compound & system & theory & remark & insertion energy of the intact molecule from the gas phase to a site beside the bond in the empty glass [eV] \\
\hline
amorphous phase of SiO$_2$ & reaction Si-O + NH3 → Si-NH2 + H-O of one molecule with one Si-O bond, at one 1.63 Å bond picked as typical, with the attacked Si bonded to 4 O, and the leaving O to 2 Si at an angle of 126° to the bond & PBE0-D3(BJ) on r²SCAN+rVV10 geometries & not checked against measurements; a learned potential made the glass; other bonds change too & -0.35 \\
amorphous phase of Al$_3$O$_3$N & reaction Al-N + H2O → Al-OH + H-N of one molecule with one Al-N bond, at one 1.78 Å bond picked as typical, with the attacked Al bonded to 2 O and 2 N, and the leaving N to 4 Al at angles of 94°, 110° and 116° to the bond & rev-vdW-DF2 on r²SCAN+rVV10 geometries & not checked against measurements; a learned potential made the glass; other bonds change too; the search is unsure in glasses with a metal & 0.49 \\
a-SiOC (9 at.% C, H-free, Si$_{42}$C$_{10}$O$_{64}$ supercell) & reaction Si-C + H2O → Si-OH + H-C of one molecule with one Si-C bond, at one 1.89 Å bond picked as typical, with the attacked Si bonded to 2 O and 2 C, and the leaving C to 4 Si at angles of 84°, 103° and 112° to the bond & rev-vdW-DF2 on r²SCAN+rVV10 geometries & not checked against measurements; the glass is a bond-switching model & 0.17 \\
phosphosilicate glass (P/Si molar ratio 0.125, simulated as Si$_{32}$P$_4$O$_{74}$) & reaction P-O + H2O → P-OH + H-O of one molecule with one P-O bond, at one 1.59 Å bond picked as typical, with the attacked P bonded to 4 O, and the leaving O to 2 P at an angle of 133° to the bond & r²SCAN+rVV10 & not checked against measurements; the glass is a bond-switching model & -0.60 \\
borophosphosilicate glass with three B and two P to 14 Si (modelled as Si28B6P4O75) & reaction P-O + H2 → P-H + H-O of one molecule with one P-O bond, at one 1.56 Å bond picked for a low transition state, with the attacked P bonded to 4 O, and the leaving O to 1 P and 1 Si at an angle of 152° to the bond & r²SCAN on r²SCAN+rVV10 geometries & not checked against measurements; the glass is a bond-switching model & 0.39 \\
hydrogenated amorphous silicon nitride (SiN:H) with 20% H (modelled as Si44N62H26) & reaction Si-N + HF → Si-F + H-N of one molecule with one Si-N bond, at one 1.76 Å bond picked as typical, with the attacked Si bonded to 4 N, and the leaving N to 3 Si at angles of 120° and 122° to the bond & PBE0-D3(BJ) on r²SCAN+rVV10 geometries & not checked against measurements; the glass is a bond-switching model & -0.30 \\
amorphous phase of Ta$_2$O$_5$ & reaction Ta-O + H2O → Ta-OH + H-O of one molecule with one Ta-O bond, at one 2.07 Å bond picked as typical, with the attacked Ta bonded to 6 O, and the leaving O to 3 Ta at angles of 106° and 106° to the bond & rev-vdW-DF2 on r²SCAN+rVV10 geometries & not checked against measurements; a learned potential made the glass; other bonds change too; the search is unsure in glasses with a metal & 0.27 \\
amorphous phase of Si$_2$N$_2$O & reaction Si-O + HBr → Si-Br + H-O of one molecule with one Si-O bond, at one 1.63 Å bond picked as typical, with the attacked Si bonded to 2 O and 2 N, and the leaving O to 2 Si at an angle of 135° to the bond & PBE0-D3(BJ) on r²SCAN+rVV10 geometries & not checked against measurements; a learned potential made the glass & 2.98 \\